Computed values

Crystal	Case	Method	Remark	C_Q(⁷¹Ga) [MHz]	EFG tensor asymmetry
reduced-density amorphous InGaZnO₄ (ρ = 4.75 g cm⁻³)	Ga atom (bonded to 4 O; 2.37 Å from the defect) at interstitial H (charge -1; as a hydroxyl; nearest metals Ga at 2.4 Å, Zn at 2.7 Å, In at 2.7 Å, In at 2.9 Å and Ga at 2.9 Å)	DFT (r2SCAN)	such values missed their lab check; a learned potential made the glass; it may ionize in a larger cell; metals trap two of the electrons, and in HSE06 such forms are almost never as stable as charge +1	-13.1	0.44